Calculated properties

orthorhombic MgNiF4 (magnesium nickel fluoride) [Cmmm] | PBE+U | bulk modulus: 97 GPa
NaInClI [R3m], at 2 GPa | DFT (PBE) (remark: without LO-TO splitting) | highest zone-center phonon: 156 cm⁻¹
tetragonal La2FeScO6 (lanthanum iron scandium oxide) [P4/mmm] | HSEsol | calculated band gap: 0.0 eV
orthorhombic SrBiO2I [Cmcm], -1.5% uniaxial deformation along [100] | DFT (PBEsol) (remark: without LO-TO splitting) | highest zone-center phonon: 524 cm⁻¹